HSE06 (relaxed in HSE06) + transition-state theory with r²SCAN prefactors predicts that H_i in a-In-Ga-Zn-O (In:Ga:Zn = 5:1:6) (162-atom sample no. 5) (remark: a learned potential made the glass; the activation energy is too high, to judge by measurements) has a log10 of the defect's diffusivity in cm²/s (charge +1, at 100 °C) of -15.7, a log10 of the defect's diffusivity in cm²/s (charge +1, at 200 °C) of -12.7, a log10 of the defect's diffusivity in cm²/s (charge +1, at 300 °C) of -10.7 and a log10 of the defect's diffusivity in cm²/s (charge +1, at 400 °C) of -9.4.

r²SCAN+rVV10 + harmonic transition-state theory on rescaled rev-vdW-DF2 geometries and vibrations gives H diffusion into the Cu(110) surface (1.8 H atoms/nm², from its most stable site on the surface to that up to 2.15 Å deep, no tunneling) a log10 of the rate constant in s⁻¹ (200 °C) of 2.2, a log10 of the rate constant in s⁻¹ (300 °C) of 4.1 and a log10 of the rate constant in s⁻¹ (400 °C) of 5.4.

ωB97M-V//ωB97X-D3(BJ) predicts that the gas-phase dissociation C2Cl4⁺ → CCl2⁺ + CCl2 (parent molecule: tetrachloroethylene) (remark: not checked against measurements) has a dissociation energy at 0 K of 4.95 eV.

r²SCAN+rVV10 gives the removal of one surface atom as CO2(g) on O adsorbed on clean diamond C(100)-2×1 with unbuckled dimers, 7.9 atoms/nm² (1.01 nm² cell) (remark: not checked against measurements; a rebuilt layer, which a real surface needn't reach; an upper bound; its electronic state is in doubt; r2SCAN+rVV10's magnetism here may be an artefact) a removal energy (at the easiest site found, with any ligands taken from the surface) of 2.96 eV.

r2SCAN meta-GGA gives interstitial Au in beta-Si3N4 (space group P63/m) (charge -1, atom: N with 3 Si at 1.72 to 1.77 Å, 4.4 Å from the defect) a Bader charge of N (ground state) of -2.30 e and a change in the Bader charge of N (from the perfect crystal) of 0.01 e.

HISS + transition-state theory with r²SCAN prefactors predicts that V_O in a-InGaZnO4 (cooling rate 270 K/ps) (168-atom sample no. 6) (remark: a learned potential made the glass; not checked against measurements; the highest saddle's energy is only estimated) has a log10 of the defect's diffusivity in cm²/s (at 100 °C, Fermi level at the conduction band minimum, with trapping at charge 0) of -22.1, a log10 of the defect's diffusivity in cm²/s (at 200 °C, Fermi level at the conduction band minimum, with trapping at charge 0) of -17.7, a log10 of the defect's diffusivity in cm²/s (at 300 °C, Fermi level at the conduction band minimum, with trapping at charge 0) of -14.7 and a log10 of the defect's diffusivity in cm²/s (at 400 °C, Fermi level at the conduction band minimum, with trapping at charge 0) of -12.7.

rev-vdW-DF2//r²SCAN+rVV10 gives the reaction GeH4(g) → GeH3* + H* (dissociative adsorption) at the two atoms of one dimer (bare Si and bare Si) on (2×1) structure of the clean Si0.5Ge0.5(001) surface (2.46 nm² cell) (remark: r2SCAN+rVV10 missed its lab check on barriers; one random arrangement of the alloy) an activation barrier (from the adsorbed state) of 0.37 eV, a transition-state energy (relative to the separated reactants) of 0.06 eV and a reverse barrier of 2.11 eV.

r2SCAN meta-GGA predicts that the half-way point of a 1/3[1-100] shear on the (0001) plane of a random hcp Ru0.833W0.167 alloy (without segregation) (remark: not checked against measurements) has a generalized stacking fault energy of 812 mJ/m².

PBEsol on r²SCAN+rVV10 geometries predicts that a free-standing (011) slab of monoclinic (P21/c) ZrO2 with 8 cation layers (with 2 H2O taken up on each face per 38 Å² cell) (remark: not checked against measurements; sensitive to the arrangement of H) has a magnitude of the difference between its faces' vacuum levels of 0.01 eV.

HSE06-D3//r²SCAN+rVV10 gives RuCp2 adsorbed on bare rutile TiO2(110) (coverage 0.87 per nm², intact) (remark: not checked against measurements; depends on the slab's thickness) an adsorption energy (negative if bound) of -1.01 eV.

rev-vdW-DF2 predicts that Mo(N(CH3)2)3 adsorbed on Mo/N-terminated β-Mo2N(001) has a net Bader charge on the adsorbate of -0.33 e, a work function change on adsorption (one adsorbate per 1.62 nm²) of -0.73 eV and a highest harmonic wavenumber of the adsorbate of 3000 cm-1.

RPBE predicts that cubic CeO2 (space group Fm-3m) (fluorite-type structure, in tension along [111], other stresses relaxed) (remark: not checked against measurements) has an engineering tensile strain at the peak stress of 12.5 %.

PBEsol on r²SCAN geometries predicts that Zn_Ga at the (0001) I1 stacking fault in hexagonal GaN (space group P63mc) (charge -1) (remark: not checked against measurements) has a segregation energy (on the site nearest the fault plane, negative if bound, from the side of the polar fault on which the guest's energy is lower) of 0.073 eV and a segregation energy (on the lowest site near the fault, negative if bound, from the side of the polar fault on which the guest's energy is lower) of 0.002 eV.

CCSD(T)//PBE0-D3(BJ) predicts that the gas-phase reaction TaF4(OSiMe3) → TaF4 + OSiMe3 (remark: not checked against measurements) has a bond dissociation enthalpy at 298 K of 537.8 kJ/mol.

HSE06 on r²SCAN+rVV10 geometries predicts that wurtzite AlN doped with 33.3% Sc on the cation sites, with the dopants aligned in continuous columns along the c axis (stress-free, Al32Sc16N48 cell, uniform polarization reversal through the layered hexagonal structure) has a calculated band gap (at the transition state) of 2.56 eV.

ωB97M-V//ωB97X-D3(BJ) predicts that gas-phase fragmentation of the SeOF2⁻ anion to F⁻ and neutral SeOF (remark: not checked against measurements) has a dissociation energy at 0 K of 2.35 eV.